BEEF-vdW predicts that a film with its surfaces parallel to the (10-10) planes of Zr2CoGa3 (approximately 9 Å thick, indexed in the unit cell of the ordered structure) has a density of states within about 0.2 eV of the Fermi level of 0.916 states/eV per atom.
r2SCAN gives Co8Au(001) (I4/mmm, #139) (film thickness 3.5 Å) a work function of 4.55 eV.
HSEsol predicts that Mn2Fe3Pt2Ni3(110) (P4mm, #99) (film thickness 5.5 Å) (remark: not the ground state; doubtful: it includes the strain energy of another functional's geometry) has a surface energy of 2.06 J/m2.
r2SCAN predicts that Mg4Zn4TeSe7 (Pm, #6) has a volume of 25.2 Å³/atom.
HISS gives N substituting for O (4-fold site) in CaSc2MoO6 (R3) (1 in 24) (remark: doubtful: the cell isn't fully relaxed) a calculated widest gap near the Fermi level of 2.989 eV, a calculated gap between filled and empty levels of 2.989 eV, a net spin moment of the cell of 7 μB and a largest spin moment on one atom of 1.270 μB.
PBEsol gives Ca2Zn2PS2Cl (Imm2) a formation energy of -1.13 eV/atom.
r2SCAN predicts that Sr4Rh2Au2CN (I4/mmm) has a transverse speed of sound in a polycrystal of 2.200 km/s and an elastic Debye temperature of 259.2 K.
r2SCAN+SOC predicts that Sc6S5 (C2/m, #12) has a volume of 18.7 Å³/atom.